{"formula": "a-InZnO (In:Zn = 1:5)", "case": "O atom (of a hydroxyl; neighbours Zn at 2.01 Å (which has 4 O), Zn at 2.03 Å (4 O), Zn at 2.10 Å (4 O); H at 0.977 Å; 0.98 Å from the defect) at interstitial H (charge -1; as a hydroxyl; nearest metals In at 2.3 Å, Zn at 2.4 Å, Zn at 2.5 Å, Zn at 2.5 Å and Zn at 2.6 Å)", "xc": "LAK on r²SCAN geometries", "remark": "such values missed their lab check; a learned potential made the glass; metals trap two of the electrons, and in HSE06 such forms are almost never as stable as charge +1", "electric quadrupole coupling constant C_Q of the O-17 nucleus [MHz]": -5.83, "EFG tensor asymmetry": 0.09}
{"formula": "the reaction CH3CHCH2* → CH3CCH2* + H* on N-terminated ε-TaN(10-11)", "xc": "rev-vdW-DF2", "remark": "this method missed its lab check", "transition-state energy relative to the adsorbed reactant [eV]": 0.82, "E_TS − E(gas-phase reactant) [eV]": -1.26}
{"formula": "5-atom ruthenium nucleus on the clean RuO2(110) surface", "case": "lowest-energy isomer identified, without surface reaction", "xc": "GGA-PBEsol", "remark": "the same calculation in r2SCAN+rVV10 missed its lab check; the slab's magnetism may be an artefact", "energy per atom to break the cluster up completely into isolated adatoms on the surface [eV]": 1.32, "detachment energy of one atom to an isolated adatom [eV]": 1.71, "E_form per atom (vs. bulk metal) [eV]": 1.75, "mean adsorption energy per atom relative to free atoms (positive = exothermic) [eV]": 6.01}
{"formula": "gas-phase ligand exchange Ru(dmpd)2 + Al(CH3)3 → Ru(dmpd)(CH3) + Al(dmpd)(CH3)2", "case": "dmpd: 2,4-dimethylpentadienyl", "xc": "transition-state theory with Eckart tunneling on PBE0-D3(BJ)//ωB97X-D3(BJ)", "remark": "not checked against measurements; in ωB97M-V at 300 °C it's limited by the products' separation, so only an upper bound", "base-10 logarithm of the limiting high-pressure rate constant k_∞ in cm³ molecule⁻¹ s⁻¹ at 100 °C": -36.4, "base-10 logarithm of the limiting high-pressure rate constant k_∞ in cm³ molecule⁻¹ s⁻¹ at 200 °C": -30.1, "base-10 logarithm of the limiting high-pressure rate constant k_∞ in cm³ molecule⁻¹ s⁻¹ at 300 °C": -26.0, "base-10 logarithm of the limiting high-pressure rate constant k_∞ in cm³ molecule⁻¹ s⁻¹ at 400 °C": -23.1}
{"formula": "reaction CCHCHC* → CHCHC* + C* on Mo/Si-terminated tetragonal MoSi2(110)", "xc": "harmonic transition-state theory on r²SCAN+rVV10//rev-vdW-DF2", "remark": "the same calculation in rev-vdW-DF2 missed its lab check on barriers; the surface itself rearranges; a much lower path may exist", "log₁₀ of the forward rate constant k_f (s⁻¹) at 200 °C": -9.5, "log₁₀ of the forward rate constant k_f (s⁻¹) at 300 °C": -5.5, "log₁₀ of the forward rate constant k_f (s⁻¹) at 400 °C": -2.7, "log10 of the site-normalized backward rate constant in s⁻¹ at unit coverages, 300 °C": -6.5}
{"formula": "isolated neutral Al–Tl diatomic system", "case": "lowest-energy state found, classical scattering from the repulsive branch, Tl incident on Al at rest, as a function of laboratory energy", "xc": "scalar-relativistic r²SCAN", "remark": "not checked against measurements", "S_n at 857 eV [eV Å²]": 730, "S_n at 2572 eV [eV Å²]": 1350, "S_n at 8575 eV [eV Å²]": 2330, "S_n at 25724 eV [eV Å²]": 3490}
{"formula": "Ni3Al", "sg": "Pm-3m", "case": "Cl migration by the interstitial mechanism", "xc": "RPBE on rescaled r²SCAN geometries", "remark": "not checked against measurements; run without spin, though r2SCAN would give the crystal moments; the small cell strains the interstitial, raising its energy; the small cell strains the saddle, raising its energy", "activation barrier for 3D migration neglecting zero-point vibrational energy [eV]": 0.98, "activation energy for three-dimensional migration including r2SCAN zero-point energy [eV]": 0.95}
{"formula": "gas-phase dissociative electron attachment e⁻ + ZnCl2(NHMe2) → ZnCl(NHMe2) + Cl⁻", "xc": "r²SCAN-D4//ωB97X-D3(BJ)", "remark": "not checked against measurements", "reaction threshold energy from thermochemistry at 0 K [eV]": 1.06}
{"formula": "TaF5 adsorbed on Ir(111)-(2×2)-O with 0.25 ML O in fcc hollows", "case": "molecular adsorption, coverage 0.98 nm⁻²", "xc": "vdW-DF2", "remark": "a bond of the surface opens", "shortest bond length between an Ta atom of the adsorbate and an O atom of the surface [Å]": 1.92}
{"formula": "interstitial molecular N2 in low-density amorphous InGaZnO4 (ρ = 5.53 g/cm³)", "case": "adjacent to a void, where the charge 0 state is an N2 molecule with no metal bound to either N, Fermi energy at the conduction band edge, relative to gaseous N2", "xc": "HISS", "remark": "a learned potential made the glass; not checked against measurements; without dispersion; one site in one model", "formation energy of the defect in the 0 charge state [eV]": 0.53}
{"formula": "In2O3 (Ia-3) with Tl on 6.25% of the In sites (1.9×10²¹ cm⁻³)", "case": "periodic array of neutral dopants, site beside 6 O, at the undoped r2SCAN lattice, site symmetry 2", "xc": "r²SCAN", "remark": "not checked against measurements; another form is close in energy, and other methods may prefer it", "linear lattice strain per unit dopant concentration [Å^3]": 1.44, "calculated strain-induced band-gap shift (dopant lattice strain only) [eV]": -0.047}
{"formula": "Cu(111) (clean surface)", "case": "surface Cu atom (bonded to 9 Cu, and to Al of the adsorbate; level with the adsorbate-free surface's top heavy atom; one of 2 alike) beside intact adsorbed AlMe2Cl, surface coverage 1.14 nm⁻²", "xc": "r²SCAN ΔSCF on r²SCAN+rVV10 geometries", "remark": "its lab check passed, but had no case like this", "copper 2p3/2 electron binding energy below the Fermi level after calibration against a single experimental peak [eV]": 932.74, "ΔBE(Cu 2p3/2) vs. the substrate peak [eV]": -0.06, "Cu 2p3/2 initial-state shift vs. the substrate line [eV]": -0.10, "final-state term of ΔE_B(Cu 2p3/2) relative to the substrate peak [eV]": 0.04}
{"formula": "atomic F adsorbed on amorphous SiO2 with 4.1 F per nm²", "case": "coverage of 0.69 nm⁻²", "xc": "r²SCAN+rVV10", "remark": "one small patch, and a learned potential made the glass; the surface is metastable, as it has a lower form; a bond of the surface opens", "net Bader charge of the adsorbate [e]": -0.85, "shift in the local vacuum level above the surface upon adsorption [eV]": 0.15, "absolute net spin population of the adsorbate from Hirshfeld analysis [Bohr magnetons]": 0.00}
{"formula": "bare TiN(100) slab", "case": "bis(tert-butylimido)bis(dimethylamido)molybdenum adsorbed, supercell area of 1.78 nm²", "xc": "r²SCAN+rVV10", "μ_cell(after adsorption) − μ_cell(before adsorption), positive for the positive end outward [e Å]": 0.12, "ΔΦ [eV]": -0.14, "ZPE correction to E_ads [eV]": 0.11, "entropy change upon adsorption within the harmonic approximation, T = 250 °C, p = 1 bar [J/(mol K)]": -322}
{"formula": "gas-phase dissociation iPr-fmd⁺ (rearranged) → CH3CHNCHNCH(CH3)2⁺ + CH3", "case": "parent molecule: the neutral radical of the N,N'-diisopropylformamidinato ligand", "xc": "ωB97M-V//ωB97X-D3(BJ)", "remark": "not checked against measurements", "0 K dissociation energy [eV]": 3.88}
{"formula": "gaseous Mo(O2CH)", "case": "name: (formato)molybdenum", "xc": "binary-encounter-Bethe (BEB) theory on Hartree-Fock orbitals with an ωB97M-V threshold", "remark": "not checked against measurements; Hartree-Fock's electronic state may differ from DFT's", "electron-impact TICS at 8 eV [Å²]": 0.0772, "electron-impact TICS at 10 eV [Å²]": 0.385, "electron-impact TICS at 12 eV [Å²]": 0.859, "electron-impact TICS at 15 eV [Å²]": 2.00, "electron-impact TICS at 20 eV [Å²]": 3.89, "electron-impact TICS at 30 eV [Å²]": 6.66}